Simulation summary

formula; symmetry; case; functional; remark; mean atomic volume [Å³ per atom]
LiAuSn2 intermetallic; P-3m1, no. 164; -; CHGNet 0.3.0 (machine-learned potential); -; 23.8
ordered MoS1.5Se0.5; P3m1, no. 156; at 1.5 GPa; GFN1-xTB (tight binding); doubtful: it relaxed to a cell whose proportions differ from the given one's by over 8%; 17.9
Ti8Al4CN3; P-3m1, no. 164; -0.75% biaxial strain in the (10-10) plane; GGA-PBE; -; 13.3
HfTi3O8; Immm; +1.2% biaxial strain in the (001) plane; GFN1-xTB (tight binding); -; 9.9
ordered Ga0.5Sc0.5N; Cm, no. 8; -; GGA-PBE; -; 13.1
sodium vanadium oxide (Na3VO4); I-42m, no. 121; +0.8% biaxial strain in the (001) plane; SevenNet-l3i5 (machine-learned potential); -; 15.6
lead hafnium titanium oxide (Pb2HfTiO6); I4mm, no. 107; -; SevenNet-0 (machine-learned potential); -; 13.7
potassium scandium zirconium oxide (KScZr2O6); Pmm2, no. 25; at 12 GPa; PET-OMAD-S (machine-learned potential); -; 12.8
molybdenum chromium silicide (Mo3Cr3Si2); R32, no. 155; -; r²SCAN; -; 13.0
barium tin sulfide (BaSnS3); P3m1, no. 156; -; GGA-PBEsol; -; 27.3
ZrMoO5; Pm; -; MACE-MPA-0 (machine-learned potential); -; 14.6
WTeO6; Fm-3m; -; PET-OMAD-S (machine-learned potential); -; 14.1